DFT results

compound, symmetry, theory, remark, energy of formation [eV/atom]
monoclinic In2NP, Cm, SCAN, doubtful: it includes the strain energy of another functional's geometry, -0.10